Computed values

Task: estimate the TASK result for V_In near the HfO2/In-terminated InAs(001) interface (6.7 Å into the InAs from interface 2, the lower cation-terminated (001) face of InAs against HfO2, at a site bonded to 4 As) (remark: one site in one model; the defect moves or rebonds away from this site; the same calculation in HSE06 missed its lab check).
Answer: Fermi level position above the InAs VBM where the stable charge state changes between +1 and -3 0.47 eV